Calculated properties

Task: estimate the r2SCAN+rVV10 result for the reaction [C4H10O3Si]H* + RuO4 → [C4H10O3Si]RuO3(OH)* at a full inhibitor layer of butyltrihydroxysilane (bound by Si(nBu)(OH)3 → SiC4H11O3* + H*; 2.8 per nm²), less one molecule per cell, on SiOCH model surface of methylated a-SiO2 (2.8 Si-CH3/nm², 1.4 OH/nm²) (1.45 nm² cell) (remark: not checked against measurements; an unconfirmed saddle; one patch of a glass that a learned potential made; the slab may have a lower form).
Answer: transition-state energy (relative to the separated reactants) 0.58 eV and activation barrier (from the adsorbed state) 1.41 eV

Task: estimate the r2SCAN+rVV10 result for the reaction Hf(NMe2)4 → HfC8H24N4(H)* (in which the surface's O-H bond parts, with what it took from the surface in brackets; Hf(NMe2)4 = tetrakis(dimethylamido)hafnium) at a full inhibitor layer of methanesulfonic acid (bound by MeSO3H + OH* → CH3SO3* + H2O; 4.2 per nm²) on amorphous HfO2 with 6.7 OH per nm² (1.19 nm² cell) (remark: not checked against measurements; one patch of a glass that a learned potential made; other bonds change too).
Answer: transition-state energy (relative to the separated reactants) 0.81 eV, activation barrier (from the adsorbed state) 1.75 eV and shift of the transition-state energy by the inhibitor (inhibited less uninhibited surface, each at its best site) 3.27 eV

Task: estimate the optB88-vdW//r2SCAN+rVV10 result for the reaction Ru(tmm)(CO)3 → Ru(tmm)(CO)2* + CO* (Ru(tmm)(CO)3 = tricarbonyl(trimethylenemethane)ruthenium) at a full inhibitor layer of (dimethylamino)trimethylsilane (bound by SiMe3(NMe2) → SiC3H9* + C2H6N*; 1.3 per nm²) on bare TiSi2(001) in the C54 phase (1.57 nm² cell) (remark: not checked against measurements; from a constrained structure, not a true saddle; the inhibitors move aside, over an unknown barrier; the slab has a lower form).
Answer: transition-state energy (relative to the separated reactants) -0.87 eV and shift of the transition-state energy by the inhibitor (inhibited less uninhibited surface, each at its best site) 1.31 eV

Task: estimate the HSE06-D3(BJ)//r2SCAN+rVV10 result for the reaction [C2F3O2]* + Ru(tmm)(CO)3 → [C2F3O2]Ru(tmm)(CO)2* + CO (Ru(tmm)(CO)3 = tricarbonyl(trimethylenemethane)ruthenium) at a full inhibitor layer of CF3COOH (bound by CF3COOH + NH2* → C2O2F3* + NH3; 3.4 per nm²), less one molecule per cell, on amorphous Si3N4 with 4.3×10¹⁴ cm⁻² NH2 and 4.3×10¹⁴ cm⁻² NH (1.16 nm² cell) (remark: not checked against measurements; an unconfirmed saddle; its edge-sharing tetrahedra may be unusually reactive; one patch of a glass that a learned potential made; the slab has a lower form).
Answer: transition-state energy (relative to the separated reactants) 1.20 eV and activation barrier (from the adsorbed state) 1.86 eV

Q: What does rev-vdW-DF2//r2SCAN+rVV10 give for the reaction O-H* + HfCl4 → O-HfCl3* + HCl at a full inhibitor layer of butylphosphonic acid (bound by BuPO3H2 + OH* → PC4H10O3* + H2O; 3.4 per nm²) on amorphous TiO2 with 4.1 OH per nm² (1.46 nm² cell) (remark: not checked against measurements; a surface atom is drawn up, over an unknown barrier; from a constrained structure, not a true saddle; one patch of a glass that a learned potential made)?
A: The transition-state energy (relative to the separated reactants) is 1.74 eV, the activation barrier (from the adsorbed state) is 3.03 eV and the shift of the transition-state energy by the inhibitor (inhibited less uninhibited surface, each at its best site) is 2.91 eV.

Q: What does optB88-vdW//r2SCAN+rVV10 give for the reaction Si2Cl6 → Si(SiCl3)Cl2* + Cl* at a full inhibitor layer of butanethiol (bound by BuSH → C4H9* + S* + ½ H2; 2.7 per nm²) on W (110), bare (1.48 nm² cell) (remark: not checked against measurements; from a constrained structure, not a true saddle; the true top may be higher)?
A: The transition-state energy (relative to the separated reactants) is -0.40 eV, the activation barrier (from the adsorbed state) is 0.46 eV and the shift of the transition-state energy by the inhibitor (inhibited less uninhibited surface, each at its best site) is 0.17 eV.

Q: What does optB88-vdW//r2SCAN+rVV10 give for the reaction AlMe3 → AlMe2* + Me* (AlMe3 = trimethylaluminium) at a full inhibitor layer of aniline (bound by aniline + OH* → C6H6N* + H2O; 4.5 per nm²) on amorphous Al2O3 with 7.2 OH per 100 Å² of surface (1.11 nm² cell) (remark: not checked against measurements; from a constrained structure, not a true saddle; one patch of a glass that a learned potential made; the slab has a lower form)?
A: The transition-state energy (relative to the separated reactants) is 1.61 eV, the activation barrier (from the adsorbed state) is 2.15 eV and the shift of the transition-state energy by the inhibitor (inhibited less uninhibited surface, each at its best site) is 2.79 eV.

Q: What does RPBE//r2SCAN+rVV10 give for the reaction O-H* + GaMe3 → O-GaMe2* + CH4 (first ligand exchange) on hydroxylated monoclinic ZrO2(-111), with 2.3 terminal OH, 2.3 bridging OH and 2.3 H2O per nm² (1.33 nm² cell) (remark: r2SCAN+rVV10 missed its lab check on barriers)?
A: The transition-state energy (relative to the separated reactants) is 0.77 eV and the reverse barrier (from the adsorbed products) is 1.94 eV.